Calculated properties

With HSE06-D3(BJ)//r2SCAN+rVV10, we obtain for the reaction O-[C4H12NSi]* + MoOF4 → O-MoOF3* + [C4H12NSi]F at a full inhibitor layer of bis(dimethylamino)dimethylsilane (bound by SiMe2(NMe2)2 + H* → SiC4H12N* + C2H7N; 2.1 per nm²) on amorphous SiO2 with 4.1 OH per nm² (1.45 nm² cell) (remark: not checked against measurements; one patch of a glass that a learned potential made; the slab has a lower form) a transition-state energy relative to the separated reactants of 1.17 eV, a transition-state energy relative to the adsorbed state of 2.14 eV, an energy change of reaction from isolated reactants to adsorbed products of 0.05 eV and a reaction energy from the separated reactants to the separated products of 0.11 eV.